formula  symmetry  method  remark  result
CaNiSn  P4/nmm, No. 129  PET-OMat-S (machine-learned potential)  -  G_H 23.73 GPa; Young's modulus E in the Hill approximation 62.03 GPa; elastic modulus C11 104.2 GPa; elastic modulus C12 24.90 GPa; elastic modulus C13 36.47 GPa; elastic modulus C33 79.49 GPa
La6MnZnN2  I4/mmm, No. 139  HSE06  doubtful  G_H 29.39 GPa; Young's modulus E in the Hill approximation 73.40 GPa; Γ-point frequency of the computational cell's topmost phonon branch 357.7 1/cm; Poisson's ratio ν_H in the Hill approximation 0.249; longitudinal wave velocity of the polycrystalline aggregate 3.712 km/s; v_t (polycrystal) 2.146 km/s
In6ZnGeN8  P-42m, No. 111  PBEsol  -  G_H 58.39 GPa; Young's modulus E in the Hill approximation 154.1 GPa; elastic modulus C11 188.0 GPa; elastic modulus C12 120.7 GPa; elastic modulus C13 119.8 GPa; elastic modulus C33 184.0 GPa
Ti6PtSn2  P-62m, No. 189  MACE-MPA-0 (machine-learned potential)  -  G_H 40.84 GPa; Young's modulus E in the Hill approximation 110.3 GPa; elastic modulus C11 172.2 GPa; elastic modulus C12 108.7 GPa; elastic modulus C13 102.7 GPa; elastic modulus C33 144.2 GPa
AgZn2AlSe3S  Cm, No. 8  PET-MAD-S 1.6 (machine-learned potential)  -  G_H 23.38 GPa; Young's modulus E in the Hill approximation 62.10 GPa; Γ-point frequency of the computational cell's topmost phonon branch 406.1 1/cm; excess enthalpy over a mechanical mixture of I-42m AgZn2AlSe4 and I-42m AgZn2AlS4 4.603 meV per atom; Poisson's ratio ν_H in the Hill approximation 0.328; longitudinal wave velocity of the polycrystalline aggregate 4.332 km/s
Bi2Sb2S3Te3  R-3m  LDA  -  G_H 26.96 GPa; Young's modulus E in the Hill approximation 67.81 GPa; elastic modulus C11 94.36 GPa; elastic modulus C12 31.61 GPa; elastic modulus C13 31.24 GPa; elastic modulus C33 56.28 GPa
Cu2InAlO4  C2/m, No. 12  PET-OMAD-S (machine-learned potential)  -  G_H 54.22 GPa; Young's modulus E in the Hill approximation 145.4 GPa; Poisson's ratio ν_H in the Hill approximation 0.341; longitudinal wave velocity of the polycrystalline aggregate 6.186 km/s; v_t (polycrystal) 3.038 km/s; θ_D^el 446.6 K
Zn3CdS2Se2  Cm  PET-OMat-S (machine-learned potential)  -  G_H 24.71 GPa; Young's modulus E in the Hill approximation 64.87 GPa; Γ-point frequency of the computational cell's topmost phonon branch 289.7 1/cm; excess enthalpy over a mechanical mixture of Cm Cd2SSe and Cm Zn2SSe 8.719 meV per atom; Poisson's ratio ν_H in the Hill approximation 0.312; longitudinal wave velocity of the polycrystalline aggregate 4.383 km/s